{"compound": "RbTb2Ag3Te5", "space_group": "Cmcm", "method": "r²SCAN+rVV10", "shortest Ag–Te distance [angstrom]": 2.76, "shortest Tb–Te distance [angstrom]": 3.07, "shortest Rb–Te distance [angstrom]": 3.66}
{"compound": "Fe₂Rh₅Sn", "space_group": "Pbam", "method": "r2SCAN", "net magnetization [μB/atom]": 1.19}
{"compound": "Ni₃FeSn₂(PO₄)₆", "space_group": "R3", "method": "r²SCAN+U", "Fe atomic magnetic moment μ(Fe) [Bohr magnetons]": 3.94}
{"compound": "HfZr₄C₄", "space_group": "I4/m", "method": "r2SCAN", "real part of the dielectric function at 633 nm": 4.0, "absorptive part ε2 of the complex permittivity for 633 nm light": 15}
{"compound": "CaGaIO₆", "space_group": "P3̄1c", "method": "HSE06", "theoretical band gap Eg [eV]": 4.72}
{"compound": "CrV₃O₁₀", "space_group": "P4̄m2", "method": "r²SCAN+U+rVV10", "elastic tensor component C11 [GPa]": 232, "elastic tensor component C12 [GPa]": 74.2, "elastic tensor component C13 [GPa]": 38.8, "elastic tensor component C33 [GPa]": 54.1, "elastic tensor component C44 [GPa]": 28.9, "elastic tensor component C66 [GPa]": 52.0}
{"compound": "MoSe₄I", "space_group": "P1̄", "method": "r²SCAN+rVV10", "Bader volume averaged over Mo sites [Å³]": 13.0, "Bader volume averaged over Se sites [Å³]": 27.0, "Bader volume averaged over I sites [Å³]": 44.0}
{"compound": "SrMg₄Al", "space_group": "Pmma", "method": "r2SCAN", "width of the energy range where the principal components of Re ε differ in sign [eV]": 0.00, "mean interband ε″ (800–2500 nm)": 42}
{"compound": "La₆Ir₂Pt", "space_group": "P3̄1m", "method": "r2SCAN", "average Bader charge of La [e]": 1.09, "average Bader charge of Ir [e]": -2.19, "average Bader charge of Pt [e]": -2.14}
{"compound": "Nb₅Rh₆Ga", "space_group": "Immm", "method": "r2SCAN", "E_form [eV atom⁻¹]": -0.54}
{"compound": "CuAg3", "space_group": "P4/nmm", "method": "r2SCAN", "distance between nearest copper atoms [angstrom]": 2.46, "shortest Cu–Ag distance [angstrom]": 2.69, "distance between nearest silver atoms [angstrom]": 2.87}
{"compound": "C₁₃H₁₁ClCuN₃", "space_group": "Cmc2₁", "method": "r²SCAN+rVV10", "elastic tensor component C11 [GPa]": 33.7, "elastic tensor component C12 [GPa]": 10.2, "elastic tensor component C13 [GPa]": 4.6, "elastic tensor component C22 [GPa]": 31.6, "elastic tensor component C23 [GPa]": 13.9, "elastic tensor component C33 [GPa]": 19.1}